First-principles data

At the DFT-HSE06 level, zinc-blende InSb (remark: doubtful: the gap is so narrow that the bands may be crossed or inverted) shows a calculated smallest direct gap of 0.097 eV. Measurements on it find a band gap of 0.17 eV (ZnS type, 298 K).